BaPtSn3 in No. 107; SevenNet-0 (machine-learned potential); average volume per atom: 27.8 Å3/atom